HISS gives indium on the phosphorus site (InP) in InP (indium phosphide) (μ_tot(q = +1) = 3 μB, μ_tot(q = 0) = 2 μB) (remark: such values missed their lab check) a vertical transition energy for radiative electron capture, initial charge state +1 of 0.60 eV, a vertical electron photoionization energy of the defect in charge state 0 of 1.17 eV, a vertical emission energy for radiative capture of a hole by the defect in charge state 0 of 0.56 eV and a vertical absorption energy for exciting a valence band electron to the defect at charge +1 of 1.13 eV.

HSE06 (relaxed in HSE06) + transition-state theory with r2SCAN prefactors gives O_i in a-In-Ga-Zn-O (In:Ga:Zn = 3:1:2) (site-averaged) (remark: a learned potential made the glass; not checked against measurements; it may sooner change its charge at most sites; a lower hop is often missed) a log10 of the lowest-barrier hop rate per second, charge 0, O-O bond passing to another pair of O, at 100 °C of -5.4, a log10 of the lowest-barrier hop rate per second, charge 0, O-O bond passing to another pair of O, at 250 °C of -0.1 and a log10 of the lowest-barrier hop rate per second, charge 0, O-O bond passing to another pair of O, at 400 °C of 2.8.

RPBE//rev-vdW-DF2 predicts that SiH3CH3(a) → SiH2CH3(a) + H(a) on Si-terminated CoSi2(111) predosed to a coverage of 5.4 Co atoms/nm² (surface cell area 1.12 nm²) (remark: not checked against measurements; an adsorbed state may be short-lived; it may split as it lands) has a reaction energy with each species adsorbed separately of -0.62 eV.

RPBE predicts that one adsorbed V atom on an Mo(100) substrate (remark: the same calculation in r2SCAN+rVV10 missed its lab check on metal adatoms) has an adsorption energy relative to the free atom (negative = bound) of -4.900 eV.

HSE06 hybrid DFT gives substitutional zirconium on the silicon site neighboring substitutional tin on the silicon site (ZrSi–SnSi) in alpha-quartz SiO2 (P3221) (charge +1, spin 1/2, about C1 symmetry, nucleus: O with 1 Si at 1.61 Å and 1 Zr at 1.89 Å, 2.55 Å from the atom with the most spin) an isotropic ¹⁷O hyperfine constant A_iso of -5.98 MHz, a uniaxial hyperfine constant b of the oxygen-17 nucleus (A∥ = a + 2b) of -6.06 MHz, a quadrupolar coupling constant χ of oxygen-17 of -2.77 MHz, a η_EFG of 0.33, an atomic spin population (Voronoi partitioning) of 0.032 electrons and a s-projected spin magnetization within the atom's PAW sphere of 0.001 electrons.

G0W0@ωB97X-D3(BJ)//ωB97X-D3(BJ) predicts that gaseous WHEt5 (name: pentaethylhydridotungsten) (remark: not checked against measurements) has a binding energy of the occupied level numbered 19 from the HOMO, degenerate sets counted once of 23.5 eV and a binding energy of the occupied level numbered 20 from the HOMO, degenerate sets counted once of 24.2 eV.

HISS predicts that an interstitial hydrogen atom neighboring substitutional magnesium on the silicon site (H_i–Mg_Si) in 4H-SiC (Si site with quasi-cubic stacking, spin magnetic moments of 2 μB in the +1 charge state and 1 μB in the 0 charge state, with the +1 state in a metastable atomic configuration) (remark: such values missed their lab check) has a ΔE_rel at q = +1, initial geometry q = 0 of 0.37 eV, a SHR in charge state +1, from the geometry of charge state 0 of 6.0, an effective vibrational energy ħΩ of the charge +1 state along the +1/0 configuration coordinate of 53 meV, a ΔE_rel at q = 0, initial geometry q = +1 of 0.44 eV, a SHR in charge state 0, from the geometry of charge state +1 of 6.8 and an effective vibrational energy ħΩ of the charge 0 state along the +1/0 configuration coordinate of 57 meV.

r2SCAN meta-GGA gives an interfacial N dangling bond backed by three Ga, with H added, in Si3N4 on the polar faces of GaN (interface 2 (Si3N4 on N-polar GaN(000-1)), 1.1 Å into the GaN) (remark: one site in one model; a lower structure may be missing; not checked against measurements) an energy required to remove the H atom to a free neutral atom at fixed defect charge 0 of 4.83 eV, a H BE w.r.t. isolated atom (Fermi level at GaN VB maximum, positive = bound) of 4.83 eV, a BE w.r.t. free H atom (positive = bound, midgap EF in GaN) of 4.54 eV and an energy cost of removing the bound H as a free atom with EF at the conduction band edge of GaN of 3.36 eV.

LDA on r2SCAN+rVV10 geometries predicts that a Pbcn HfO2 (111) slab in vacuum (5 cation layers) (clean surfaces, biaxial strain ε = +3%, indices of the 4.9 × 5.7 × 5.2 Å bulk cell) (remark: not checked against measurements; it may have no barrier to the lower form; only metastable) has a surface energy σ (mean of both faces, relative to the equally strained crystal) of 1.54 J/m², a total energy referenced to the zero-strain bulk monoclinic phase (space group P21/c) of 772.1 meV per cation and a magnitude of the vacuum-level offset between the two faces of 0.00 eV.

r2SCAN+rVV10 gives a gain peak (mostly the bend of NH bonded to two Si) in the infrared difference spectrum (after less before, reacting groups only, field normal to the surface, 20 cm-1 line width) of the step N-H* + HfBr4 → N-HfBr3* + HBr on β-Si3N4(0001) with 6.0 NH2 and 6.0 NH per nm² (1.5 nm² cell) (remark: not checked against measurements; the product may have lower forms) a per-cell gain in infrared absorption intensity, given as that of one equally tall line of 12 km/mol.

RPBE on r2SCAN geometries predicts that the recoil ejection of H from the surface of HF-treated Si(110) (starting termination of one H per top Si, uptake of 0.8 HF per nm²) (H atom 1.14 Å below the topmost atom, with 1 H-Si bond to the surface, recoil along the outward surface normal, 1.25 nm² cell, 0 K) (remark: the same calculation in r2SCAN missed its lab check on differences between elements' cohesive energies) has a rigid dissociation energy for loss of neutral H (no atoms relaxed) of 3.51 eV.

r2SCAN meta-GGA predicts that a threefold-coordinated Si atom with one dangling bond and three O neighbours, near the interface between SiO2 and Si0.75Ge0.25(110) strained to the Si lattice (4.3 Å into the amorphous SiO2 from interface 2, total charge 0, reaction: Si-H + HCl → Si-Cl + H2) (remark: one path at one site in one model; the reactants have a lower arrangement; not checked against measurements) has an IS energy vs. isolated neutral passivated site + HCl(g) of 0.99 eV.